Calculated properties

Task: estimate the r²SCAN+rVV10 with HSE06 band edges result for F-43m BeSe(110) on I-42d CuGaS2(110) (remark: this method missed its lab check).
Answer: barrier height for electrons going from CuGaS2 to BeSe 0.68 eV

Task: estimate the r²SCAN+rVV10 with HSE06 band edges result for F-43m InAs(100) on Pa-3 PtAs2(100).
Answer: barrier height for electrons going from PtAs2 to InAs -0.50 eV

Task: estimate the r²SCAN+rVV10 with dielectric-dependent hybrid r²SCAN band edges result for the cubic ZnS(110)/GaP(110) heterojunction (remark: this method missed its lab check).
Answer: barrier height for electrons going from GaP to ZnS 0.34 eV

Q: What does HSE06 give for the AlP(110)/cubic ZnS(110) heterojunction (remark: this method missed its lab check)?
A: The barrier height for electrons going from ZnS to AlP is -0.35 eV.

Experimentally, the interface of AlSb with InAs has a conduction band offset of 1.35 eV (AlSb's edge is the higher, InAs Gamma minimum to AlSb X minima).
Q: What does r²SCAN+rVV10 give for the InAs(110)/AlSb(110) heterojunction (remark: this method missed its lab check)?
A: The barrier height for electrons going from AlSb to InAs is -1.48 eV.

Task: estimate the r²SCAN+rVV10 with HSE06 band edges result for the InN(10-10)/Ge(111) heterojunction (remark: this method missed its lab check).
Answer: barrier height for electrons going from Ge to InN -1.18 eV

Task: estimate the r²SCAN+rVV10 result for the cubic ZnS(110)/CuGaS2(110) heterojunction (remark: this method missed its lab check).
Answer: barrier height for electrons going from CuGaS2 to ZnS 0.29 eV

Task: estimate the r²SCAN+rVV10 with dielectric-dependent hybrid r²SCAN band edges result for the GaAs(110)/cubic CdS(110) heterojunction (remark: this method missed its lab check).
Answer: barrier height for electrons going from CdS to GaAs 0.35 eV